* rhombohedral Y6MgC3S4 (R-3m, no. 166): HSE formation enthalpy -1.48 eV per atom
* monoclinic Pb2InPaS6 (P21/c, no. 14): GGA-PBEsol static ε_r 50.5